Simulation summary

crystal  symmetry  functional  result
hexagonal TiOsP  P6̄2m, No. 189  r2SCAN+rVV10  magnetic moment 0.00 μB/atom
tetragonal NaGaGeSe₄  I4̄, No. 82  HSEsol  heat of formation -0.70 eV per atom
U5N6S4  I4/mmm  r2SCAN  heat of formation -1.70 eV per atom
orthorhombic TiNF (titanium nitride fluoride)  Pmmn, No. 59  r2SCAN+rVV10  ρ 3.94 g cm⁻³; energy relative to competing phases 58 meV per atom; cohesive energy 6.05 eV per atom